Simulation summary

DFT (r2SCAN) run on LiLu2CH3 (P63/mmc, hexagonal) finished: density = 7.32 g/cc, energy above the convex hull of competing phases = 54 meV/atom, cohesive energy of the solid = 4.14 eV per atom, total DOS at the Fermi energy = 0.04 per eV per atom
DFT (r2SCAN) run on MnNiAs (F-43m), (100) surface finished: work function Φ = 4.10 eV
DFT (r2SCAN) run on Zr2Si3 (Pmmn), (010) surface finished: work function Φ = 3.99 eV
DFT (r2SCAN) run on La8Pt3Te5 (R-3m) finished: atomic volume = 32.3 A^3/atom
r2SCAN with independent particles and HSE06's gap, where absorption reaches 1 per μm run on Hg5S4O14 (C2, monoclinic), gap: HSE06, wavelength: 589, thickness: 500 (remark: by direct transitions alone, 0.09 eV above the indirect gap) finished: threshold energy hν for an absorption coefficient of 1 per micron = 3.49 eV
DFT (r2SCAN) run on CaPtO3 (calcium platinum oxide) (P21/m, monoclinic) finished: density = 8.17 g/cc, cohesive energy of the solid = 5.04 eV per atom
DFT (PBEsol) run on Li2Au (Fm-3m) finished: atomic volume = 18.6 A^3/atom
DFT (r2SCAN) run on ZnSi3ON4 (Cc) finished: atomic volume = 10.9 A^3/atom
hybrid DFT (HSE06) run on Ga2Se5 (gallium selenide) (C2, monoclinic) finished: atomic volume = 29.9 A^3/atom
hybrid DFT (HSE06) run on triclinic BiTaO4 finished: static dielectric constant κ = 49.7 [experiment: BiTaO4 (phase not stated): static permittivity 43.5 (ceramic, at microwave frequency)]
DFT (r2SCAN) run on Hf-Zr-Cu compound HfZrCu (I4mm, tetragonal) finished: net spin moment = 0.00 μB per atom
r2SCAN+U run on WMoO4 (Cmmm) finished: atomic volume = 11.8 A^3/atom